crystal & system & method & remark & axial ZFS DSS from the spin-spin interaction alone [MHz] & absolute value of the rhombic ZFS parameter E (spin-spin part) [MHz] \\
\hline
3C-gallium monophosphide & O at the P position complexed with a missing Ga atom (OP–VGa), charge q = 0, electron spin 1, symmetry ≈ C_3v & HSE06 & such values missed their lab check; not corrected for spin contamination & 804 & 0.00 \\